DFT results

At the RPBE//r2SCAN+rVV10 level, the reaction Co* + Hhfac(g) → Co(hfac)(g) + 0.5 H2(g) at the added Co atom (originally bonded to 3 Co) on Co(0001) with an adatom (1.31 nm² cell) (remark: not checked against measurements) shows an overall reaction energy per atom removed of 1.54 eV.

At the r2SCAN+rVV10 level, the reaction Ni* + 2 HCl(g) + pyridine(g) → NiCl2(py)(g) + H2(g) (py = pyridine) at the added Ni atom (originally bonded to 3 Ni) on (111) surface of nickel with one adatom (periodic surface cell, 1.30 nm² in area) (remark: not checked against measurements) shows an overall reaction energy per atom removed of -1.69 eV.

According to RPBE//r2SCAN+rVV10, the reaction Al* + 3 F* + 3 SiI4(g) → Al vacancy + AlI3(g) + 3 SiFI3(g) at a top Al atom (originally bonded to 6 F) on α-AlF3(01-12) at its sixfold site (1.92 nm² cell) (remark: r2SCAN+rVV10 missed its lab check on which materials etch) has an overall reaction energy per atom removed of 2.70 eV.

According to ωB97M-V//r2SCAN+rVV10, the etch reaction PbF2(s) + 2 H(Me2amd)(g) → Pb(Me2amd)2(g) + 2 HF(g) (Me2amd = N,N'-dimethylacetamidinate) of bulk PbF2 (Fm-3m) (remark: only r2SCAN+rVV10 has a lab check's verdict) has an overall reaction energy per atom removed of 3.04 eV.